compound	space group	method	remark	net magnetization [Bohr magnetons per atom]
KTa4O9F3	P2_13	r2SCAN meta-GGA	-	0.00
La2ThGa	Cmcm	r2SCAN meta-GGA	-	0.00
LiMgIr2	Fm-3m	DFT (PBE)	-	0.00
PbCl2	P-62m	r2SCAN+rVV10	-	0.00
Na3ScBr6	P2_1/c	r2SCAN meta-GGA	-	0.00
PdAsTe	P2_13	r2SCAN meta-GGA	-	0.00
YCu2H	P4/nmm	DFT (PBE)	-	0.00
Lu3ScPd4	Im-3m	DFT (PBEsol)	-	0.00
SrIn2P2	P63/mmc	r2SCAN+rVV10	-	0.00
TlBiF4	P2_1/m	rev-vdW-DF2	-	0.00
NdReOsB2	F222	r2SCAN meta-GGA	4f moments left out	0.00
Cs2O	Pnnm	r2SCAN+rVV10	-	0.00
Ca2Mg2Hg	I4/mmm	r2SCAN meta-GGA	-	0.00
ScAl2Te4	R-3m	DFT (PBEsol)	-	0.00
BiSbO2I2	Pmma	r2SCAN+D4	-	0.00
CaMgIn	P-62m	DFT (PBEsol)	-	0.00